Relaxed structures from a DFT study of the reaction CBr4(g) → CBr3* + Br* (dissociative adsorption; CBr3 goes to the Ga atom and Br to the N atom) at two bonded surface atoms (bare Ga and bare N) on clean GaN(10-10)

They can include metastable forms and reference structures, such as a clean host or a free molecule. Learned potentials proposed many of the starting structures, and made any amorphous part.

A slab (Br4CGa48H16N48), relaxed in r2SCAN+rVV10 with the first 48 atoms held:
117
Lattice="12.7076 0 0 0 10.3482 0 0 0 22.5" pbc="T T F"
H 0 4.658 6
H 3.177 4.658 6
H 6.354 4.658 6
H 9.531 4.658 6
H 0 9.832 6
H 3.177 9.832 6
H 6.354 9.832 6
H 9.531 9.832 6
H 0 2.281 6.529
H 3.177 2.281 6.529
H 6.354 2.281 6.529
H 9.531 2.281 6.529
H 0 7.455 6.529
H 3.177 7.455 6.529
H 6.354 7.455 6.529
H 9.531 7.455 6.529
Ga 0 0 7.483
Ga 3.177 0 7.483
Ga 6.354 0 7.483
Ga 9.531 0 7.483
N 0 1.949 7.483
N 3.177 1.949 7.483
N 6.354 1.949 7.483
N 9.531 1.949 7.483
Ga 0 5.174 7.483
Ga 3.177 5.174 7.483
Ga 6.354 5.174 7.483
Ga 9.531 5.174 7.483
N 0 7.123 7.483
N 3.177 7.123 7.483
N 6.354 7.123 7.483
N 9.531 7.123 7.483
Ga 1.589 2.587 8.4
Ga 4.765 2.587 8.4
Ga 7.942 2.587 8.4
Ga 11.119 2.587 8.4
N 1.589 4.536 8.4
N 4.765 4.536 8.4
N 7.942 4.536 8.4
N 11.119 4.536 8.4
Ga 1.589 7.761 8.4
Ga 4.765 7.761 8.4
Ga 7.942 7.761 8.4
Ga 11.119 7.761 8.4
N 1.589 9.71 8.4
N 4.765 9.71 8.4
N 7.942 9.71 8.4
N 11.119 9.71 8.4
N 1.598 1.933 10.232
N 4.765 1.923 10.221
N 7.932 1.933 10.232
N 11.119 1.929 10.231
Ga 1.584 5.131 10.24
Ga 4.765 5.142 10.228
Ga 7.947 5.131 10.239
Ga 11.12 5.132 10.246
N 1.589 7.095 10.216
N 4.765 7.1 10.214
N 7.942 7.094 10.216
N 11.119 7.097 10.22
Ga 1.582 10.317 10.24
Ga 4.765 10.311 10.241
Ga 7.949 10.317 10.24
Ga 11.119 10.311 10.247
Ga 0.008 2.585 11.122
Ga 9.522 2.585 11.123
Ga 0 7.763 11.105
Ga 3.178 7.776 11.098
Ga 6.352 7.776 11.098
Ga 9.53 7.762 11.105
N 3.169 9.708 11.145
N 6.361 9.708 11.145
Ga 3.199 2.561 11.154
Ga 6.331 2.56 11.154
N 0.001 4.522 11.164
N 3.193 4.505 11.153
N 6.337 4.505 11.153
N 9.529 4.522 11.164
N 0 9.699 11.164
N 9.531 9.699 11.164
N 3.164 7.065 12.95
N 6.367 7.065 12.95
N 0.012 1.908 13.02
N 3.207 1.929 13.036
N 6.324 1.929 13.036
N 9.519 1.908 13.02
Ga 3.099 5.137 12.991
Ga 6.432 5.137 12.99
N 9.534 7.078 12.994
N 12.704 7.078 12.994
Ga 9.538 5.132 13.084
Ga 12.7 5.132 13.086
Ga 0.002 10.308 13.093
Ga 3.178 10.302 13.068
Ga 6.353 10.302 13.068
Ga 9.528 10.307 13.092
Ga 11.119 2.718 13.646
Ga 1.592 7.894 13.624
Ga 7.938 7.893 13.624
Ga 11.119 7.903 13.635
Ga 1.607 2.71 13.698
Ga 7.924 2.71 13.697
Ga 4.765 7.82 13.689
N 4.765 9.628 13.79
N 1.584 4.52 13.886
N 4.765 4.54 13.902
N 7.947 4.52 13.886
N 11.119 4.511 13.895
N 1.595 9.683 13.882
N 7.936 9.683 13.882
N 11.119 9.692 13.893
Ga 4.765 2.482 14.05
Br 4.765 5.677 15.483
C 4.763 1.988 16.03
Br 3.117 2.872 16.708
Br 6.404 2.875 16.715
Br 4.763 0.213 16.78

A slab (Br4CGa48H16N48), relaxed in r2SCAN+rVV10 with the first 48 atoms held:
117
Lattice="12.7076 0 0 0 10.3482 0 0 0 25" pbc="T T F"
H 0 4.658 6
H 3.177 4.658 6
H 6.354 4.658 6
H 9.531 4.658 6
H 0 9.832 6
H 3.177 9.832 6
H 6.354 9.832 6
H 9.531 9.832 6
H 0 2.281 6.529
H 3.177 2.281 6.529
H 6.354 2.281 6.529
H 9.531 2.281 6.529
H 0 7.455 6.529
H 3.177 7.455 6.529
H 6.354 7.455 6.529
H 9.531 7.455 6.529
Ga 0 0 7.483
Ga 3.177 0 7.483
Ga 6.354 0 7.483
Ga 9.531 0 7.483
N 0 1.949 7.483
N 3.177 1.949 7.483
N 6.354 1.949 7.483
N 9.531 1.949 7.483
Ga 0 5.174 7.483
Ga 3.177 5.174 7.483
Ga 6.354 5.174 7.483
Ga 9.531 5.174 7.483
N 0 7.123 7.483
N 3.177 7.123 7.483
N 6.354 7.123 7.483
N 9.531 7.123 7.483
Ga 1.589 2.587 8.4
Ga 4.765 2.587 8.4
Ga 7.942 2.587 8.4
Ga 11.119 2.587 8.4
N 1.589 4.536 8.4
N 4.765 4.536 8.4
N 7.942 4.536 8.4
N 11.119 4.536 8.4
Ga 1.589 7.761 8.4
Ga 4.765 7.761 8.4
Ga 7.942 7.761 8.4
Ga 11.119 7.761 8.4
N 1.589 9.71 8.4
N 4.765 9.71 8.4
N 7.942 9.71 8.4
N 11.119 9.71 8.4
N 1.592 1.925 10.221
N 4.766 1.924 10.218
N 7.939 1.925 10.221
N 11.119 1.924 10.223
Ga 1.589 5.131 10.246
Ga 4.765 5.13 10.246
Ga 7.942 5.131 10.246
Ga 11.119 5.131 10.246
N 1.588 7.097 10.222
N 4.765 7.096 10.22
N 7.943 7.098 10.221
N 11.119 7.098 10.221
Ga 1.587 10.311 10.244
Ga 4.765 10.312 10.24
Ga 7.944 10.311 10.244
Ga 11.119 10.309 10.247
Ga 0.003 2.585 11.109
Ga 3.184 2.59 11.118
Ga 6.347 2.59 11.118
Ga 9.527 2.585 11.11
Ga 0 7.762 11.107
Ga 3.177 7.753 11.106
Ga 6.353 7.754 11.105
Ga 9.531 7.763 11.107
N 0 4.521 11.163
N 3.176 4.526 11.161
N 6.355 4.526 11.161
N 9.531 4.521 11.162
N 0.001 9.698 11.166
N 3.18 9.69 11.159
N 6.35 9.69 11.159
N 9.53 9.698 11.166
N 0.001 1.906 13.003
N 3.176 1.908 12.984
N 6.356 1.908 12.982
N 9.527 1.906 13.005
N 0 7.078 12.997
N 3.181 7.076 13.002
N 6.348 7.076 13.002
N 9.532 7.078 12.996
Ga 0.002 5.13 13.085
Ga 3.19 5.114 13.09
Ga 6.342 5.115 13.088
Ga 9.531 5.13 13.084
Ga -0.001 10.308 13.092
Ga 3.156 10.317 13.057
Ga 6.373 10.317 13.057
Ga 9.53 10.308 13.093
Ga 1.595 2.724 13.642
Ga 7.934 2.724 13.647
Ga 11.119 2.726 13.638
Ga 1.588 7.895 13.634
Ga 4.765 7.89 13.642
Ga 7.942 7.893 13.633
Ga 11.119 7.898 13.636
Ga 4.767 2.666 13.757
N 1.589 4.519 13.893
N 4.766 4.491 13.888
N 7.944 4.522 13.893
N 11.12 4.518 13.892
N 1.592 9.686 13.893
N 4.764 9.702 13.883
N 7.938 9.684 13.891
N 11.119 9.688 13.895
Br 4.796 1.009 15.905
Br 6.478 3.549 16.876
Br 3.295 3.598 17.074
C 4.887 2.511 17.27
Br 4.982 1.729 19.035

A slab (Br4CGa48H16N48), relaxed in r2SCAN+rVV10 with the first 48 atoms held:
117
Lattice="12.7076 0 0 0 10.3482 0 0 0 25" pbc="T T F"
H 0 4.658 6
H 3.177 4.658 6
H 6.354 4.658 6
H 9.531 4.658 6
H 0 9.832 6
H 3.177 9.832 6
H 6.354 9.832 6
H 9.531 9.832 6
H 0 2.281 6.529
H 3.177 2.281 6.529
H 6.354 2.281 6.529
H 9.531 2.281 6.529
H 0 7.455 6.529
H 3.177 7.455 6.529
H 6.354 7.455 6.529
H 9.531 7.455 6.529
Ga 0 0 7.483
Ga 3.177 0 7.483
Ga 6.354 0 7.483
Ga 9.531 0 7.483
N 0 1.949 7.483
N 3.177 1.949 7.483
N 6.354 1.949 7.483
N 9.531 1.949 7.483
Ga 0 5.174 7.483
Ga 3.177 5.174 7.483
Ga 6.354 5.174 7.483
Ga 9.531 5.174 7.483
N 0 7.123 7.483
N 3.177 7.123 7.483
N 6.354 7.123 7.483
N 9.531 7.123 7.483
Ga 1.589 2.587 8.4
Ga 4.765 2.587 8.4
Ga 7.942 2.587 8.4
Ga 11.119 2.587 8.4
N 1.589 4.536 8.4
N 4.765 4.536 8.4
N 7.942 4.536 8.4
N 11.119 4.536 8.4
Ga 1.589 7.761 8.4
Ga 4.765 7.761 8.4
Ga 7.942 7.761 8.4
Ga 11.119 7.761 8.4
N 1.589 9.71 8.4
N 4.765 9.71 8.4
N 7.942 9.71 8.4
N 11.119 9.71 8.4
N 1.588 1.924 10.219
N 4.762 1.925 10.221
N 7.943 1.924 10.223
N 11.122 1.925 10.22
Ga 1.588 5.13 10.246
Ga 4.765 5.13 10.246
Ga 7.942 5.131 10.246
Ga 11.119 5.131 10.246
N 1.589 7.096 10.22
N 4.766 7.097 10.221
N 7.942 7.098 10.221
N 11.118 7.098 10.222
Ga 1.589 10.312 10.24
Ga 4.767 10.311 10.244
Ga 7.942 10.309 10.247
Ga 11.118 10.311 10.244
Ga 0.006 2.59 11.117
Ga 3.169 2.59 11.119
Ga 6.351 2.585 11.11
Ga 9.534 2.584 11.111
Ga 0.001 7.754 11.105
Ga 3.177 7.754 11.105
Ga 6.354 7.762 11.107
Ga 9.53 7.763 11.107
N -0.001 4.526 11.161
N 3.178 4.525 11.161
N 6.354 4.521 11.163
N 9.53 4.521 11.162
N 0.004 9.69 11.159
N 3.174 9.69 11.159
N 6.353 9.697 11.166
N 9.532 9.698 11.166
N 3.177 1.907 12.986
N 6.353 1.905 13.004
N 9.534 1.906 13.006
N 12.705 1.908 12.98
N 0.006 7.076 13.002
N 3.172 7.076 13.002
N 6.354 7.077 12.997
N 9.53 7.078 12.995
Ga 0.013 5.115 13.088
Ga 3.164 5.114 13.088
Ga 6.351 5.129 13.086
Ga 9.53 5.131 13.082
Ga 3.198 10.316 13.056
Ga 6.355 10.308 13.092
Ga 9.531 10.308 13.093
Ga 12.689 10.317 13.055
Ga 4.758 2.724 13.643
Ga 7.943 2.726 13.639
Ga 11.128 2.724 13.649
Ga 1.589 7.889 13.641
Ga 4.766 7.893 13.634
Ga 7.942 7.898 13.635
Ga 11.119 7.893 13.633
Ga 1.586 2.666 13.757
N 1.589 4.491 13.889
N 4.764 4.518 13.895
N 7.942 4.518 13.892
N 11.116 4.523 13.891
N 1.591 9.701 13.881
N 4.762 9.685 13.893
N 7.943 9.688 13.895
N 11.124 9.685 13.891
Br 1.522 0.999 15.904
Br 12.476 3.518 16.768
Br 2.929 3.589 17.198
C 1.339 2.488 17.271
Br 1.127 1.689 19.018

A slab (Br4CGa48H16N48), relaxed in r2SCAN+rVV10 with the first 48 atoms held:
117
Lattice="12.7076 0 0 0 10.3482 0 0 0 25" pbc="T T F"
H 0 4.658 6
H 3.177 4.658 6
H 6.354 4.658 6
H 9.531 4.658 6
H 0 9.832 6
H 3.177 9.832 6
H 6.354 9.832 6
H 9.531 9.832 6
H 0 2.281 6.529
H 3.177 2.281 6.529
H 6.354 2.281 6.529
H 9.531 2.281 6.529
H 0 7.455 6.529
H 3.177 7.455 6.529
H 6.354 7.455 6.529
H 9.531 7.455 6.529
Ga 0 0 7.483
Ga 3.177 0 7.483
Ga 6.354 0 7.483
Ga 9.531 0 7.483
N 0 1.949 7.483
N 3.177 1.949 7.483
N 6.354 1.949 7.483
N 9.531 1.949 7.483
Ga 0 5.174 7.483
Ga 3.177 5.174 7.483
Ga 6.354 5.174 7.483
Ga 9.531 5.174 7.483
N 0 7.123 7.483
N 3.177 7.123 7.483
N 6.354 7.123 7.483
N 9.531 7.123 7.483
Ga 1.589 2.587 8.4
Ga 4.765 2.587 8.4
Ga 7.942 2.587 8.4
Ga 11.119 2.587 8.4
N 1.589 4.536 8.4
N 4.765 4.536 8.4
N 7.942 4.536 8.4
N 11.119 4.536 8.4
Ga 1.589 7.761 8.4
Ga 4.765 7.761 8.4
Ga 7.942 7.761 8.4
Ga 11.119 7.761 8.4
N 1.589 9.71 8.4
N 4.765 9.71 8.4
N 7.942 9.71 8.4
N 11.119 9.71 8.4
N 1.598 1.933 10.232
N 4.765 1.923 10.221
N 7.932 1.933 10.232
N 11.119 1.929 10.231
Ga 1.584 5.131 10.24
Ga 4.765 5.142 10.228
Ga 7.947 5.131 10.239
Ga 11.12 5.132 10.246
N 1.589 7.095 10.216
N 4.765 7.1 10.214
N 7.942 7.094 10.216
N 11.119 7.097 10.22
Ga 1.582 10.317 10.24
Ga 4.765 10.311 10.241
Ga 7.949 10.317 10.24
Ga 11.119 10.311 10.247
Ga 0.008 2.585 11.122
Ga 9.522 2.585 11.123
Ga 0 7.763 11.105
Ga 3.178 7.776 11.098
Ga 6.352 7.776 11.098
Ga 9.53 7.762 11.105
N 3.169 9.708 11.145
N 6.361 9.708 11.145
Ga 3.199 2.561 11.154
Ga 6.331 2.56 11.154
N 0.001 4.522 11.164
N 3.193 4.505 11.153
N 6.337 4.505 11.153
N 9.529 4.522 11.164
N 0 9.699 11.164
N 9.531 9.699 11.164
N 3.164 7.066 12.95
N 6.367 7.065 12.95
N 0.012 1.908 13.02
N 3.207 1.929 13.036
N 6.324 1.929 13.036
N 9.519 1.908 13.02
Ga 3.099 5.137 12.991
Ga 6.432 5.137 12.99
N 9.534 7.078 12.994
N 12.704 7.078 12.994
Ga 9.538 5.132 13.084
Ga 12.7 5.132 13.086
Ga 0.002 10.308 13.093
Ga 3.178 10.302 13.068
Ga 6.353 10.302 13.068
Ga 9.528 10.307 13.092
Ga 11.119 2.718 13.646
Ga 1.592 7.894 13.624
Ga 7.938 7.893 13.624
Ga 11.119 7.903 13.635
Ga 1.607 2.71 13.698
Ga 7.924 2.71 13.697
Ga 4.765 7.82 13.689
N 4.765 9.628 13.79
N 1.584 4.52 13.886
N 4.765 4.54 13.902
N 7.947 4.52 13.886
N 11.119 4.511 13.895
N 1.595 9.683 13.882
N 7.936 9.683 13.882
N 11.119 9.692 13.893
Ga 4.765 2.482 14.05
Br 4.765 5.677 15.483
C 4.763 1.988 16.03
Br 3.117 2.872 16.709
Br 6.404 2.875 16.715
Br 4.763 0.213 16.78
